Computed values

* monoclinic C₆H₁₄Cl₄CoSb₂ in #14: SCAN+rVV10 largest spin moment on one atom 2.581 μB
* Rb2TlPO4 in Imm2: G0W0+BSE binding energy of the lowest direct exciton 1.095 eV, energy of the lowest bright exciton 4.759 eV, onset of strong absorption (10 per μm) 4.637 eV, reflectance at 589 nm 8.813 %, refractive index at 589 nm 1.844
* InAlB2N4 in P3m1: TASK onset of strong absorption (10 per μm) 4.025 eV, reflectance at 589 nm 15.07 %, refractive index at 589 nm 2.263, extinction coefficient at 589 nm 0.104, refractive index at 193 nm 2.554, extinction coefficient at 193 nm 0.598
* rhombohedral GdKSe₂ in #166: DFT-HSE06 theoretical band gap 2.55 eV
* rhombohedral Nb₆Mn₇ in #166: DFT-HSE06 volume 13.7 Å³/atom
* hexagonal UAs in #194, started as NiAs type: r2SCAN+SOC net magnetic moment 1.23 μB/atom
* monoclinic Mg₂Al₂MnS₆ in #12: DFT-HSE06 net magnetic moment 0.45 μB/atom
* AuLi2 in Immm: DFT-r2SCAN (remark: doubtful) volume 15.0 Å³/atom
* tetragonal In₂GaBP₄ in #121: r2SCAN+SOC volume 20.2 Å³/atom
* orthorhombic Fe₅CoNi₄ in #65: EAM (force field) volume 11.3 Å³/atom
* rhombohedral Ni₂AgAl₄ in #160: DFT-r2SCAN formation energy -0.15 eV/atom
* monoclinic Cu₂CdSiSSe₃ in #8: TASK hole mass (harmonic mean over directions) 0.544 m_e
* MnCoNbSi2 in I-4m2: DFT-r2SCAN (remark: not the ground state; doubtful) lowest optical phonon at the zone centre (negative if imaginary) 142.2 cm⁻¹
* triclinic Ag₂HgGeSe₂Te₂ in #1: vdW-DF-C09 (remark: doubtful: it includes the strain energy of another functional's geometry) formation energy 0.02 eV/atom
* tetragonal HfZrTaO₆ in #107: DFT (LDA) (remark: doubtful: it includes the strain energy of another functional's geometry) formation energy -3.46 eV/atom
* In3NAsSb in Cm, Cm order with 67% unlike pairs: DFT-PBEsol volume 24.9 Å³/atom